Ba2Zr3O8 (C2/m), (110) surface, 11.5 Å film by DFT-r2SCAN → electron affinity 1.07 eV
Au₂Cu₂Sn (I4mm, No. 107), neutral Sn antisite on the Au site (Sn_{Au}) (10-fold site), 25-atom cell, from the pure elements by DFT-HSE06 (remark: doubtful: it includes the strain energy of another functional's geometry) → defect formation energy 0.41 eV
Pt₅Sn (Cmmm, No. 65) by r2SCAN+SOC → density of states within about 0.2 eV of the Fermi level 0.729 states/eV per atom
SrPdP (112̄0) surface (P6̄m2, No. 187), 6.1 Å film by DFT (LDA) → calculated band gap 0.00 eV